Rb₃Mo₂F₉ in R3m, rhombohedral / r2SCAN+U / magnetic moment: 0.00 μ_B/atom
Li₃B₁₃N₁₄ in Pc, monoclinic / r2SCANh / magnetic moment: 0.00 μ_B/atom
BiCd₂I₇ in P1̄, triclinic / r2SCAN+rVV10 / magnetic moment: 0.00 μ_B/atom
Mg₂RuAg in Fm3̄m, cubic / r2SCAN / magnetic moment: 0.00 μ_B/atom
Na3PtH5 in Imm2 / r2SCAN / magnetic moment: 0.00 μ_B/atom
MgNiRhIn in F-43m / r2SCAN / magnetic moment: 0.07 μ_B/atom
Hf₂Ti₂Cu₃ in P6/mmm, hexagonal / r2SCAN (remark: the magnetic order is undecided) / magnetic moment: 0.00 μ_B/atom
CsAgI₂ in P4/nmm, tetragonal / HSE06 / magnetic moment: 0.00 μ_B/atom
RbTe in Pbam, orthorhombic / r2SCAN+rVV10 / magnetic moment: 0.00 μ_B/atom
La₂CoPtO₆ in R3̄, rhombohedral / r2SCAN / magnetic moment: 0.00 μ_B/atom
Zn₂GaPN₄ in I4̄, tetragonal / r2SCAN / magnetic moment: 0.00 μ_B/atom
cubic CdIn₂S₄ / PBE / magnetic moment: 0.00 μ_B/atom
KMoF₆ in P4₂/mcm, tetragonal / r2SCAN+U (remark: the magnetic order is undecided) / magnetic moment: 0.12 μ_B/atom
Li₃Co₅O₁₀ in C2/m, monoclinic / r2SCAN (remark: the magnetic order is undecided) / magnetic moment: 0.00 μ_B/atom
CsCoH₃ in P6₃/mmc, hexagonal / r2SCAN / magnetic moment: 0.20 μ_B/atom
Na₂AuBi in Cmme, orthorhombic / r2SCAN / magnetic moment: 0.00 μ_B/atom
LaPtSn in P6₃/mmc, hexagonal / LDA / magnetic moment: 0.00 μ_B/atom
LiCrSe₂ in Fd3̄m, cubic / PBE / magnetic moment: 0.75 μ_B/atom
ThVO₄F in Cmce, orthorhombic / r2SCAN / magnetic moment: 0.00 μ_B/atom
YCu₅O₈Cl in Immm, orthorhombic / r2SCAN / magnetic moment: 0.00 μ_B/atom
VI₂ in Pbcn, orthorhombic / r2SCAN+U+rVV10 / magnetic moment: 1.00 μ_B/atom
Ba₅Mn₃As₂F₁₀ in P4mm, tetragonal / r2SCAN+U / magnetic moment: 0.25 μ_B/atom
Ac₂O₃ in P3̄m1, trigonal / r2SCAN+rVV10 / magnetic moment: 0.00 μ_B/atom
V₃CoB₄ in Immm, orthorhombic / PBE / magnetic moment: 0.00 μ_B/atom